First-principles data

[HSE12s] Ta2MoFe (P4/mmm): calculated VBM–CBM gap = 0.0 eV